DFT results

CoPd14Tl5BH4 in #83, double counting: fixed, bands: r2scan, kelvin: 600 by r²SCAN+DMFT at 600 K with a fixed double counting, paramagnetic → gap in the paramagnetic DMFT spectral function 0.0 eV, DMFT mass enhancement 1.15, electronic specific heat coefficient γ per formula unit from dynamical mean-field theory 9.6 mJ/(mol K²), largest long-lived local moment of the paramagnet along a single axis from dynamical mean-field theory 0.33 μ_B, maximum instantaneous local moment along a single axis (DMFT) 1.45 μ_B
Ni3PdPtCu3 in #99, double counting: fixed, bands: pbesol, kelvin: 600 by PBEsol+DMFT at 600 K with a fixed double counting, paramagnetic → gap in the paramagnetic DMFT spectral function 0.0 eV, DMFT mass enhancement 1.65, electronic specific heat coefficient γ per formula unit from dynamical mean-field theory 42.4 mJ/(mol K²), largest long-lived local moment of the paramagnet along a single axis from dynamical mean-field theory 0.31 μ_B, maximum instantaneous local moment along a single axis (DMFT) 1.02 μ_B
D019 Co3Pt, double counting: fixed, kelvin: 600 by PBEsol+DMFT at 600 K with a fixed double counting, paramagnetic → gap in the paramagnetic DMFT spectral function 0.0 eV, DMFT mass enhancement 2.30, electronic specific heat coefficient γ per formula unit from dynamical mean-field theory 75.3 mJ/(mol K²), largest long-lived local moment of the paramagnet along a single axis from dynamical mean-field theory 1.00 μ_B, maximum instantaneous local moment along a single axis (DMFT) 1.69 μ_B
FeNbTe in F-43m, double counting: fixed, bands: r2scan, kelvin: 600 by r²SCAN+DMFT at 600 K with a fixed double counting, paramagnetic → gap in the paramagnetic DMFT spectral function 0.0 eV, DMFT mass enhancement 1.21, electronic specific heat coefficient γ per formula unit from dynamical mean-field theory 11.2 mJ/(mol K²), largest long-lived local moment of the paramagnet along a single axis from dynamical mean-field theory 0.20 μ_B, maximum instantaneous local moment along a single axis (DMFT) 1.68 μ_B
Sr2Fe3RuSi4 in #129, double counting: fixed, bands: r2scan, kelvin: 600 by r²SCAN+DMFT at 600 K with a fixed double counting, paramagnetic → gap in the paramagnetic DMFT spectral function 0.0 eV, largest long-lived local moment of the paramagnet along a single axis from dynamical mean-field theory 0.56 μ_B, maximum instantaneous local moment along a single axis (DMFT) 1.80 μ_B
AlNb2O6 in P42/mnm, double counting: following, bands: pbesol, kelvin: 600 by PBEsol+DMFT at 600 K, paramagnetic → gap in the paramagnetic DMFT spectral function 0.0 eV, largest long-lived local moment of the paramagnet along a single axis from dynamical mean-field theory 0.33 μ_B, maximum instantaneous local moment along a single axis (DMFT) 1.40 μ_B
CrNb11O12 in #139, double counting: fixed, bands: r2scan, kelvin: 600 by r²SCAN+DMFT at 600 K with a fixed double counting, paramagnetic → gap in the paramagnetic DMFT spectral function 0.0 eV, DMFT mass enhancement 1.48, electronic specific heat coefficient γ per formula unit from dynamical mean-field theory 34.3 mJ/(mol K²), largest long-lived local moment of the paramagnet along a single axis from dynamical mean-field theory 1.81 μ_B, maximum instantaneous local moment along a single axis (DMFT) 2.38 μ_B
CaYMnC2 in #62, double counting: fixed, bands: pbesol, kelvin: 600 by PBEsol+DMFT at 600 K with a fixed double counting, paramagnetic → gap in the paramagnetic DMFT spectral function 0.0 eV, DMFT mass enhancement 1.58, electronic specific heat coefficient γ per formula unit from dynamical mean-field theory 18.6 mJ/(mol K²), largest long-lived local moment of the paramagnet along a single axis from dynamical mean-field theory 0.60 μ_B, maximum instantaneous local moment along a single axis (DMFT) 1.89 μ_B